Computed values

TaNbVN3 [Cm]; PET-OMAD-S (machine-learned potential); bulk modulus B0: 307 GPa
Mg2Nb2Se7 [No. 12]; HSE06; average distance from the Se site to its first coordination shell: 2.619 Å
MnGa4 [Im-3m], -1% biaxial strain in the (111) plane; HSE06; magnetic moment: 0.0 Bohr magnetons per atom
Pd3MgCu2 [No. 164]; EAM (force field) (remark: doubtful: it relaxed to a cell whose proportions differ from the given one's by over 8%); volume: 15 Å³ per atom
TiCu4Al3 [P4/mmm]; PBEsol; elastic constant C33: 173.3 GPa; elastic constant C44: 90.50 GPa; Poisson's ratio (Voigt–Reuss–Hill average): 0.307; longitudinal wave speed cL in a polycrystal: 6.012 km/s; polycrystalline transverse sound velocity: 3.171 km/s; Debye temperature ΘD from the average sound velocity: 447.7 K
BaGeAs2O8 [No. 12]; PBEsol; arithmetic mean of the Voigt and Reuss shear moduli: 41.97 GPa; Hill Young's modulus EH: 103.5 GPa; Poisson's ratio (Voigt–Reuss–Hill average): 0.233; longitudinal wave speed cL in a polycrystal: 4.997 km/s; polycrystalline transverse sound velocity: 2.948 km/s
SrCuGe3 [No. 107], cell parameters taken from SrPtGe3; HSE06; DOS near EF (about ±0.2 eV): 0.201 states/eV per atom
ordered InTa0.5Nb0.5O4 [No. 3], ε_biax = -0.75% in the (010) plane; r2SCAN; length of lattice vector a: 4.814 Å; unit cell dimension b: 5.844 Å; lattice constant c: 5.123 Å; mass per unit volume: 7.277 g/cc; nearest-neighbor distance averaged over all atoms: 1.955 Å; distance from tantalum to the closest atom in its first coordination shell: 1.893 Å
MgO2 [Immm]; PBEsol (remark: without LO-TO splitting); highest optical phonon frequency at Γ: 945 cm⁻¹
Nb3Si2 [No. 127]; optB88-vdW; E_form: -0.6 eV atom⁻¹
In4Al4NAs7 [No. 160], pressurized to 2 GPa; PBEsol; lowest zone-center optical phonon frequency (negative if imaginary): 24.77 cm⁻¹
Cu2SiS3 [No. 36], -1% axial strain in the [100] direction; r2SCAN+rVV10; volume: 17 Å³ per atom